DFT results

hexagonal LaRhAs (space group P6<sub>3</sub>/mmc) by GGA-PBEsol -> softest optical mode frequency at q = 0 (negative if unstable) 57.26 cm-1
rhombohedral YC (space group R-3m), with the lattice vectors of YB by PET-OMAD-S (machine-learned potential) -> softest optical mode frequency at q = 0 (negative if unstable) -678.1 cm-1
ZrAlGa2 (space group P4/mmm), on the lattice of ZrZnGa2 by r²SCAN (remark: doubtful) -> softest optical mode frequency at q = 0 (negative if unstable) 124.7 cm-1
chalcopyrite CuInS<sub>2</sub>, +3% (001) biaxial strain by r²SCAN -> softest optical mode frequency at q = 0 (negative if unstable) 71.13 cm-1, lattice thermal conductivity at 300 K, averaged over x, y and z 6.928 W/(m·K), κ<sub>ph</sub>(300 K) perpendicular to the c axis 6.949 W/(m·K), lattice contribution to the c-axis thermal conductivity at 300 K 6.886 W/(m·K), mean phonon thermal conductivity κ<sub>ph</sub> at 300 K, excluding phonon-isotope scattering 6.949 W/(m·K); vs lab value: unstrained CuInS2 (chalcopyrite, I-42d): thermal conductivity 0.037 W/(cm K), or 3.7 W/(m K)
Cs2Al2As2S (space group C2/m), at 4 GPa by GGA-PBEsol -> softest optical mode frequency at q = 0 (negative if unstable) 55.22 cm-1
cubic LiHfPtGa (space group F-43m) by PET-OMAD-S (machine-learned potential) -> softest optical mode frequency at q = 0 (negative if unstable) 145.3 cm-1, lattice thermal conductivity at 300 K, averaged over x, y and z 7.610 W/(m·K), mean phonon thermal conductivity κ<sub>ph</sub> at 300 K, excluding phonon-isotope scattering 7.715 W/(m·K)
cubic CsKHgTe (space group F-43m) by GGA-PBEsol -> softest optical mode frequency at q = 0 (negative if unstable) 32.81 cm-1, mean clamped-ion dielectric constant 6.699, direction-averaged n(0) 2.588, Δn (n<sub>e</sub> − n<sub>o</sub>) 0.000
rhombohedral V<sub>4</sub>Pt (space group R-3m) by PET-OMat-S (machine-learned potential) -> softest optical mode frequency at q = 0 (negative if unstable) 144.1 cm-1